Computed values

According to r2SCAN+rVV10//rev-vdW-DF2, MoI4 adsorbed on Si-terminated tetragonal MoSi2(112) precovered with 8.1 Cl per nm² (1.24 nm² cell) (remark: the layer has a lower arrangement that the search missed; may include a further rebuilding of the surface; a rough estimate, and no saddle; the path's top lies elsewhere) has a penetration barrier through the adlayer, relative to the gas-phase molecule of 0.72 eV.

According to rev-vdW-DF2, H2 adsorbed on Si-terminated TaSi2(10-12) precovered with 5.2 Cl per nm² (1.53 nm² cell) (remark: a rough estimate, and no saddle) has a penetration barrier through the adlayer, relative to the gas-phase molecule of 0.16 eV.

At the RPBE//rev-vdW-DF2 level, Al(CH3CH(CH2)CH3)3 adsorbed on Al-terminated θ-CuAl2(001) precovered with 7.1 Cl per nm² (in-plane cell area 1.83 nm²) (remark: a rough estimate, and no saddle; the path's top lies elsewhere) shows a penetration barrier through the adlayer, relative to the gas-phase molecule of 3.55 eV.

According to RPBE//rev-vdW-DF2, Al(C2H5)3 adsorbed on Al-terminated RuAl(100) precovered with 2.5 Me-amd per nm² (1.61 nm² cell, Me-amd: N,N'-dimethylacetamidinate) (remark: a rough estimate, and no saddle; the path's top lies elsewhere) has a penetration barrier through the adlayer, relative to the gas-phase molecule of 2.90 eV.